DFT results

We ran mBEEF on indium replacing rhodium in RhTi2 in I4/mmm, tetragonal (with 11.1% indium) and found that its DOS within ~0.4 eV of EF is 0.607 states/eV per atom.
When Ca4Co4BC3 in I4mm is calculated with DFT-LDA, the DOS within ~0.4 eV of EF is 0.492 states/eV per atom.
We ran r2SCAN+SOC on Hf2RuSi2 in C2/m and found that its DOS within ~0.4 eV of EF is 0.437 states/eV per atom.
When neutral magnesium on the iridium site (4-fold site) in AlIr5Mg2B2 in P4/mbm, tetragonal (40-atom supercell) is calculated with HSE06 hybrid DFT, the DOS within ~0.4 eV of EF is 0.179 states/eV per atom.
When ZnPtIrZr in I-4m2, tetragonal is calculated with HSE06 hybrid DFT, the DOS within ~0.4 eV of EF is 0.236 states/eV per atom.
When HfLaP2 in R-3m, rhombohedral is calculated with HSE06 hybrid DFT, the DOS within ~0.4 eV of EF is 0.284 states/eV per atom.
When Nb2HfTi2C5 in R3m, rhombohedral is calculated with HSE06 hybrid DFT, the DOS within ~0.4 eV of EF is 0.199 states/eV per atom.
We ran AM05 on neutral titanium on the silicon site (next to 4 Si, 2 Ta and 2 Ti) in ordered Zr0.5Ti0.5TaSi4 in Amm2, orthorhombic (36-atom supercell) and found that its DOS within ~0.4 eV of EF is 0.440 states/eV per atom.